DFT-r2SCAN predicts that Cs2AgF3 in C2/c has a mean Bader effective charge QB of Cs of 0.90 e, a mean Bader effective charge QB of Ag of 0.67 e and a mean Bader effective charge QB of F of -0.82 e.